Task: estimate the HSE06-D3(BJ)//r²SCAN+rVV10 result for the etch step (*NH)2(*O)Si(OH) + HF(g) + H2O(g) → (*NH)2SiF(OH) + *OH + H2O(g) (HF breaking the Si-O back bond, with H2O as the proton's relay) on NH2/OH/NH-terminated a-Si2N2O (1.7, 3.4 and 3.4 groups/nm², respectively) (cleavage of the 1.66 Å bond of the Si initially coordinated by O at 1.62 and 1.66 Å and N at 1.70 and 1.73 Å, cell area 1.18 nm²) (remark: one patch of a glass that a learned potential made; one site of one small amorphous model; the surface is metastable, as it has a lower form).
Answer: calculated Eg of the thin slab before reaction, surface states included 5.19 eV, highest occupied orbital energy of the initial slab on the absolute vacuum scale -6.25 eV, energy of the lowest unoccupied state of the initial slab, referenced to vacuum -1.06 eV and calculated E_gap (thin slab, incl. surface states, TS) 4.98 eV

Q: What does r²SCAN+rVV10 give for the etch step (*O)3Si(OCH3) + HCl(g) → (*O)2SiCl(OCH3) + *OH (HCl breaking the Si-O back bond) on α-cristobalite SiO2(101) with 4.9 × 10¹⁴ OCH3 cm⁻² (cell area 1.63 nm²)?
A: The calculated Eg of the thin slab before reaction, surface states included is 6.24 eV, the calculated E_gap (thin slab, incl. surface states, TS) is 5.88 eV and the calculated energy gap Eg of the thin slab with its surface states after reaction, before product desorption is 6.17 eV.

Q: What does HSE06-D3(BJ)//r²SCAN+rVV10 give for the etch step (*Si)GeH2(OH) + HF(g) + H2O(g) → *SiH + GeH2F(OH)(g) + H2O(g) (HF breaking the last Ge-Si back bond, with H2O as the proton's relay) on slab of Si(111) whose top-layer atoms are each capped with one H (cell area 1.15 nm²) (remark: its k-points omit Γ, so the gap may be too wide; the reference surface relaxed to a lower form)?
A: The calculated Eg of the thin slab before reaction, surface states included is 1.86 eV, the highest occupied orbital energy of the initial slab on the absolute vacuum scale is -5.56 eV, the energy of the lowest unoccupied state of the initial slab, referenced to vacuum is -3.71 eV, the calculated gap between the highest occupied and lowest unoccupied levels of the thin slab, surface states included, after the step and loss of any gaseous product is 1.85 eV, the highest occupied eigenvalue of the reacted slab, referenced to the vacuum level, with no gas-phase products present is -5.27 eV and the vacuum-aligned lowest unoccupied level of the product slab, free of gaseous products is -3.42 eV.

Q: What does r²SCAN+rVV10 give for the etch step (*Ge)GeCl3 → *GeCl + GeCl2(g) (GeCl2 leaving; once the site has reacted with 2 HCl) on slab of Ge(111) whose top-layer atoms are each capped with one H (cell area 1.25 nm²) (remark: its k-points omit Γ, so the gap may be too wide; may include the relief of strain in an etched pit)?
A: The calculated gap between the highest occupied and lowest unoccupied levels of the thin slab, surface states included, after the step and loss of any gaseous product is 1.52 eV.